First-principles data

Formula, Symmetry, expt., Functional, Remark, Heat of formation [eV/atom]
ruthenium zinc tin germanide (Ru4Zn2SnGe), P4/mmm, -, HSE06 hybrid DFT, doubtful: it includes the strain energy of another functional's geometry, -0.19
BaMg4Ga2Pb intermetallic, P4/mmm, -, GGA-PBEsol, -, -0.27
Ga3AlAs2Sb2, P3m1, -, DFT-LDA, -, -0.24
P2S3, Pnma, P2S3 (phase not stated): formation enthalpy = -19.2 kcal/mol (298 K), SCAN+rVV10, -, -0.10
Pb2CdO2I2, C2/m, -, r2SCAN+rVV10, -, -1.22
Ba2CaAl intermetallic, P4/mmm, -, PBEsol+SOC, doubtful: it includes the strain energy of another functional's geometry, -0.04
GaAl4As3Sb2, R3m, -, PET-OMAD-S (machine-learned potential), -, -0.27
ZrSnS3Se, C2/m, -, GGA-PBEsol, -, -0.89
HfRuIrAl intermetallic, F-43m, -, r2SCAN meta-GGA, -, -1.08
Hf3TiRu2Pt2Sb4, C2, -, HSE06 hybrid DFT, -, -1.03
Hf2InGa, Amm2, -, r2SCAN+SOC, doubtful: it includes the strain energy of another functional's geometry, -0.33
Rh7Sn intermetallic, Fm-3m, -, GGA-PBEsol, -, -0.13